DFT results

A Si atom (in C3H9Si; bonded to 3 C, and to F of the surface) of reacted SiMe3Cl (split into C3H9Si (on F) and Cl (on Al)) on AlN(0001) with 75% F coverage relative to the top-layer Al sites (surface coverage 1.00 nm⁻²) was studied in r2SCAN ΔSCF on r2SCAN+rVV10 geometries (remark: its lab check passed, but had no case like this; the slab has an unscreened polarization field; the slab's own field lowers the top's lines by roughly 0.55 eV against the substrate's; other products may be lower), where its Si 2p3/2 binding energy (referenced to the vacuum level of the adsorbate-free surface, calibrated to one measured line) equals 107.15 eV.
Within r2SCAN+rVV10, a surface O atom (bonded to 2 Al, and to Al of the adsorbate; level with the adsorbate-free surface's top heavy atom) beside the adsorbed product of the step O-AlMeCl* + O3 → O-AlCl(CH2-OOOH)* (earlier: AlMe2Cl monomer binds at O-H and loses Me as CH4) on hydroxylated (0001) surface of α-Al2O3 with a bridging OH density of 15.3 nm⁻² (surface coverage 0.73 nm⁻²) (remark: the product may have lower forms) is found to have a minimum bond distance r_min(O–Al) of 1.79 angstrom, an O-Al bond length (max) of 1.88 angstrom and an O–Al(ads) bond length of 1.73 angstrom.
Within r²SCAN, an O atom (bonded to 3 In and 1 Zn; 2.59 Å from the defect) at an O vacancy holding one H (charge -1; as H on metal; the missing O was bonded to 2 In, 1 Ga and 1 Zn; nearest metals Zn at 2.0 Å, Ga at 2.1 Å, In at 2.3 Å, In at 2.5 Å and In at 3.2 Å) in amorphous 3:1:1 indium-gallium-zinc oxide (remark: not checked against measurements; a learned potential made the glass; it may ionize in a larger cell; metals trap two of the electrons, and in HSE06 such forms are almost never as stable as charge +1; without the cell's charged background, about 0.2 eV higher per unit of positive charge; with the core hole its sign may differ) is found to have an O 1s binding energy shift in the initial-state approximation, relative to the O mean in the pristine film of -0.11 eV and an initial-state O 1s core-level binding energy shift relative to the same atom in the defect-free structure of -0.22 eV.
Within RPBE, cobalt substituting for nickel at the Σ5 (310)[001] symmetric tilt grain boundary in fluorite NiSi2 (Γ = 1/0.92 atoms/nm²) (remark: not checked against measurements) is found to have an E_seg at the most stable segregation site, relative to a substitutional site in bulk NiSi2 (negative if bound) of 0.10 eV.
Within rev-vdW-DF2, a supported Re cluster of 3 atoms on α-SiO2(101) (cristobalite) with 4.9 single SiOH/nm² (before reaction with the surface) (remark: the same calculation in r2SCAN+rVV10 missed its lab check; may include a change of the surface itself; rests on an intact structure that is metastable against reacting with the surface; the flat form isn't level) is found to have a heaped or upright form energy, taken relative to the flat-lying form of 0.11 eV.
Within PBEsol ΔSCF on r2SCAN+rVV10 geometries, a C atom (bonded to H and 2 C, and to Ru of the surface; one of 4 alike) of intact adsorbed NiCp2 on clean Ru(0001) (surface coverage 0.99 nm⁻²) (remark: its lab check passed, but had no case like this; partly dissociated, with a bond stretched by over 18%) is found to have an EB(C 1s) (EF = 0, calibrated to one experimental line) of 284.00 eV.
holmium-doped tetragonal HfO2 (space group P42/nmc) with Ho on 6.25% of its cation sites and compensating vacancies on 1.56% of its O sites (fully relaxed, single Hf30Ho2O63 SQS) was studied in PBEsol (remark: not checked against measurements), where its one third of the trace of the optical dielectric tensor equals 5.13.
Within LAK on r2SCAN geometries, an O atom (bonded to 3 In and 1 Zn; 2.94 Å from the defect) at an O vacancy holding one H (charge +1; as H on metal; the missing O was bonded to 2 In and 2 Zn; nearest metals Zn at 1.9 Å, In at 2.1 Å, In at 2.2 Å, Zn at 2.3 Å and Zn at 3.0 Å) in amorphous In-Zn mixed oxide with a molar In-to-Zn ratio of 1:1 (remark: such values missed their lab check; a learned potential made the glass) is found to have a NQCC C_Q for ¹⁷O of -3.39 MHz.
Si-N bond breaking by H2O (aqueous, Si3N4 cluster model Si(NHSiH3)(NH2)2-NH2) (microsolvated by 3 additional waters, in pure water, associative channel) was studied in LC-ωPBE-D3(BJ)/SMD//B3LYP-D4 (remark: this method missed its lab check), where its ΔG(IM2) relative to isolated reactants (adduct, T = 25 °C) equals -8.2 kJ/mol and its Gibbs free energy change ΔG on going from the separated reactants to the second TS (Si–N scission) at 25 °C equals -3.6 kJ/mol.
Within r2SCAN + Kubo-Greenwood on PBEsol geometries, a random distribution of F on the Rh sublattice of RhAl (rhodium aluminide) (Pm-3m, cubic) (mean over directions with stationary atoms, defect-to-lattice-site ratio 6.1:100, or 12% of the rhodium positions) (remark: many defects may have changed form on relaxing) is found to have a residual (zero-temperature) resistivity of 127 micro-ohm cm and a residual electrical resistivity normalized by defect concentration of 21 μΩ cm per % of sites.
Within optB88-vdW//rev-vdW-DF2, CH3CH2OH* → CH2CH2OH* + H* on EtCp-precovered Rh(111) (1.9 EtCp/nm²) (cell cross-section 1.57 nm^2) (remark: the same calculation in rev-vdW-DF2 missed its lab check on clean surfaces' barriers; any barrier to entering the layer is left out) is found to have an energy of the activated complex relative to the reactant in the gas phase of 0.18 eV.
Within harmonic transition-state theory on rev-vdW-DF2, the surface reaction CoH(ads) → Co(ads) + H(ads) on Co/Si-terminated CoSi2(110) (remark: this method missed its lab check on barriers) is found to have a log10 of the forward rate coefficient in s⁻¹ at 200 °C of 9.9, a log10 of the forward rate coefficient in s⁻¹ at 300 °C of 10.4, a log10 of the forward rate coefficient in s⁻¹ at 400 °C of 10.8 and a log10(k_rev/s⁻¹) at 300 °C, per site at unit coverages of 9.7.
SiFI3(ads) → SiFI2(ads) + I(ads) on Si-terminated Mo5Si3(110) was studied in optB88-vdW//rev-vdW-DF2 (remark: not checked against measurements), where its energy of reaction with all species adsorbed separately equals -1.98 eV.
HO2⁻-mediated oxidation of the Si-Si bond of SiH3-SiH3 (cluster model for Si) in water (with 1 more explicit water and 1 M etchant, oxidation over multiple steps) was studied in ωB97M-V/SMD//B3LYP-D4 (remark: this method missed its lab check; in ωB97M-V/SMD it lies below a neighboring minimum, so is no barrier from that side; with so few waters the separated reactants lie too high, so the etchant seems too reactive), where its G(TS1) − G(separated reactants) for Si–O formation at 25 °C equals 25.8 kJ/mol.
Within optB88-vdW on rev-vdW-DF2 geometries, an ordered monolayer of the thiol C12H10S (R-SH → RS* + ½ H2, R = biphenyl-4-yl) on bare Ir(111) (remark: not checked against measurements; a thicker slab probably binds a little more strongly; a small difference, which magnifies errors) is found to have a grafting energy per additional molecule between grafting densities of 3.93 and 4.49 nm⁻² (negative = favourable) of -0.9 eV and a grafting energy per additional molecule between grafting densities of 4.49 and 5.24 nm⁻² (negative = favourable) of -0.7 eV.
Within optB88-vdW//rev-vdW-DF2, the reaction Al(C2H5)3* → Al(C2H5)2* + C2H5* on Al/Ni-terminated NiAl(110) precovered with 0.6 iPr-amd per nm² (1.64 nm² cell, iPr-amd: N,N'-diisopropylacetamidinate) (remark: the same calculation in rev-vdW-DF2 missed its lab check on clean surfaces' barriers; the clean surface's cell may differ in width) is found to have an ETS(covered) − ETS(clean), both relative to the gas phase of -0.09 eV.